Computed values

r2SCAN+rVV10 gives the etch step (*Si)2(*SiF)SiF + Cl2(g) → (*Si)2SiClF + *SiClF (Cl2 breaking the Si-Si dimer bond) on F-terminated Si(100)-(2×1) (one F per dimer atom) (simulation cell of 1.18 nm²) (remark: the molecule's second half may instead land elsewhere or escape) a zero-point correction to the reaction energy (from the separated reactants to the product) of 0.05 eV.
r2SCAN+rVV10 predicts that SiHCl3 on unpassivated, bare Pt(111) (coverage 0.94 per nm², reacted: split into SiCl3 (on Pt) and H (on Pt), 1 Si-H bond opened) (remark: this method missed its lab check; other products may be lower) has a reactive adsorption energy from the gas (negative if exothermic) of -2.43 eV.
DD-r2SCAN predicts that V_N-O_N in β-silicon nitride (3-fold Si-coordinated N site (mean distance 1.73 Å) and 3-fold Si-coordinated N site (mean distance 1.74 Å), total magnetic moment 0 μB for q = +2 and 1 μB for q = +1, metastable configuration for q = +1) (remark: one charge is never the lowest (negative U); the pair isn't bound at some charges; such barriers missed their lab check, and real ones can be far lower) has a Marcus capture barrier (electron capture at charge +2) of 1.45 eV, a classical capture barrier from the configuration-coordinate curves (hole capture at charge +1) of 2.23 eV and a Marcus capture barrier (hole capture at charge +1) of 1.82 eV.
dielectric-dependent range-separated hybrid r2SCAN predicts that Si_S defect in a free-standing GaS monolayer (remark: such values missed their lab check) has a transition level above valence band (-1/-2) of 3.87 eV, a transition level below conduction band (-1/-2) of 0.43 eV and a transition level relative to the vacuum level (-1/-2) of -3.47 eV.
r2SCAN on HSE06 geometries gives Sr_Hf-F_O in baddeleyite-type hafnium oxide (charge 0, spin 1/2, on the O site with 3 Hf at a mean 2.08 Å, about C1 symmetry, nucleus: O with 1 O at 2.09 Å and 4 Hf at 2.19 to 2.43 Å, 2.09 Å from the atom with the most spin) (remark: this charge is never the stable one) a quadrupole coupling eQVzz/h of ¹⁷O of -6.02 MHz and a net spin on the atom (in its Voronoi cell) of 0.399 electrons.
HSE06 (relaxed in HSE06) + transition-state theory with r2SCAN prefactors predicts that an O vacancy in amorphous In-Zn oxide (In:Zn = 5:1) (remark: a learned potential made the glass; not checked against measurements) has a standard deviation over samples of the activation energy of the defect's diffusivity (charge +2, 100 to 400 °C) of 0.20 eV.
ωB97X-D3(BJ) gives the gas-phase Rh(hfac)(CO) + H2O oxidative addition yielding RhH(hfac)(OH)(CO) (hfac: hexafluoroacetylacetonate) a Hirshfeld charge on the Rh in the first reactant of 0.31 e, a O-H distance (reacting bond in the second reactant) of 0.96 Å, a O-H Mayer bond order (reacting bond in the second reactant) of 1.00 and a Hirshfeld charge on the O in the second reactant of -0.33 e.
PBE0-D3(BJ)/SMD//B3LYP-D4 predicts that the reaction of H3PO4 with Sn(OH)3–OSn(OH)3 (model compound for SnO2) that cleaves the Sn–O linkage in aqueous solution (no additional explicit waters, 1 M etchant, path with the incoming group binding the metal first) (remark: this method missed its lab check; in ωB97M-V/SMD it lies below a neighboring minimum, so is no barrier from that side; includes the metal's uptake of water; the metal may hold too few waters; forms with a further bridge, which can be much lower, were left out) has a Gibbs energy of the fourth transition state relative to the separated reactants (Sn-O breaks, 25 °C) of -17.4 kJ/mol.
r2SCAN+rVV10//rev-vdW-DF2 predicts that CH3C(CH2)NC(CH2)NC(CH3)CH3 on the Al/Cu-terminated η2-CuAl(001) surface, with a the longest and b the shortest cell axis (remark: the same calculation in rev-vdW-DF2 missed its lab check) has a formation energy (against CH4(g), NH3(g) and H2(g)) of 7.67 eV.
rev-vdW-DF2 predicts that the surface reaction CH2N_ad → HCN_ad + H_ad on Si-terminated Mo3Si(110) in the presence of 11.8 coadsorbed N per nm² (in-plane cell area 1.35 nm²) (remark: not checked against measurements; the surface itself rearranges; the layer rearranges into a higher form than its reference, and a lower one may exist; the layer has a lower arrangement that the search missed; may include a further rebuilding of the surface) has a reaction energy (each species adsorbed separately) of -0.17 eV.
r2SCAN predicts that a Ti_Al center in purple plague (space group Fm-3m) (remark: not checked against measurements) has a solution energy (against bulk Ti and bulk Al) of 0.49 eV.
DD-r2SCAN predicts that In_Ge-In_Ge in diamond-cubic germanium (space group Fd-3m) (total magnetization (μB): 0 for q = 0, 1 for q = -1) (remark: the pair isn't bound at some charges) has a transition level above valence band (0/-1) of 0.22 eV and a transition level below conduction band (0/-1) of 0.48 eV.